First-principles data

orthorhombic ordered Hf<sub>0.5</sub>Zr<sub>0.5</sub>SiO<sub>4</sub> (C222) / MACE-MPA-0 (machine-learned potential) / volume per atom 12 A^3/atom